Computed values

C8H11BO4 (#2) | r²SCAN+rVV10 | V_zz at the B nucleus 2.92 ×10²¹ V/m² | η_Q(B) 0.44 | absolute value of eQV_zz/h at the boron nucleus 2.86 MHz | highest zero-field quadrupole resonance frequency of the B nuclei 1.48 MHz
Ag3CuRh2O6 (#12) | r²SCAN+U | average partial charge on silver by Bader partitioning 0.52 e | average partial charge on copper by Bader partitioning 1.31 e | average partial charge on rhodium by Bader partitioning 1.45 e | average partial charge on oxygen by Bader partitioning -0.96 e
Ba3Ag2Ge3 (Cmcm) | DFT-r2SCAN | V_zz at the Ag nucleus 18.0 ×10²¹ V/m² | η_Q(Ag) 0.29
Nb2MnFe (#225) | DFT-r2SCAN | real part of the dielectric function at 633 nm 6.6 | imaginary part of the dielectric constant at a wavelength of 633 nm 39
Hf2Rh3Zn (P-3m1) | DFT-r2SCAN | N_5d(E_F) of Hf in states/(eV·Hf atom) 0.55 | N_4d(E_F) of Rh in states/(eV·Rh atom) 0.64 | N_3d(E_F) of Zn in states/(eV·Zn atom) 0.007
Ac2(CN2)NI (#65) | DFT-r2SCAN | number of electrons in occupied 2p states per N atom 3.8 | mean energy of the filled nitrogen 2p states measured from the valence band edge -3.00 eV | number of electrons in occupied 5p states per I atom 5.1 | mean energy of the filled iodine 5p states measured from the valence band edge -3.15 eV
CdZnTeSe (#24) | r²SCAN+rVV10 shifted to the HSE06 gap | computed offset of the absorption onset above the band gap 0.06 eV | energy at which direct absorption first reaches 10 per micrometre 3.17 eV | absorption coefficient at 589 nm from direct transitions 4.1 per μm | theoretical maximum power conversion efficiency of a 0.5 μm thick solar cell from direct absorption 27.5 %
Li2PbPaBr8 (#2) | DFT-HSE06 | computed energy band gap 3.2 eV
Sr2Rh3IrSb4 (P-4m2) | DFT-r2SCAN | absolute value of the spin moment μ_S at the Ir site (SOC included) 0.18 μ_B
β-Mn-type Mo3Co2N | DFT-r2SCAN | net spin moment 0.5 Bohr magnetons per atom
CaPt2Sn2 (#11) | DFT-r2SCAN | average partial charge on calcium by Bader partitioning 1.48 e | average partial charge on platinum by Bader partitioning -1.30 e | average partial charge on tin by Bader partitioning 0.56 e
nickel phosphate (#14) | r²SCAN+U | average volume per atom 11 Å³ per atom
YFeW2O8 (#2) | r²SCAN+U | shortest W–O bond length 1.78 angstrom | shortest Fe–O bond length 1.97 angstrom | shortest Y–O bond length 2.17 angstrom
NiCrO4·H2O (#15) | r²SCAN+U | absolute value of eQV_zz/h at the chromium nucleus 6.38 MHz | highest zero-field quadrupole resonance frequency of the Cr nuclei 3.33 MHz | V_zz at the H nucleus 3.10 ×10²¹ V/m² | η_Q(H) 0.08 | absolute value of eQV_zz/h at the hydrogen nucleus 0.214 MHz | highest zero-field quadrupole resonance frequency of the H nuclei 0.165 MHz
HfRuSi (Ima2) | DFT-r2SCAN | formation energy per atom -1.0 eV/atom
Co2HfGe (#225) | DFT-r2SCAN | imaginary dielectric function ε_2 (interband only) at 3 eV 17 | imaginary dielectric function ε_2 (interband only) at 5 eV 15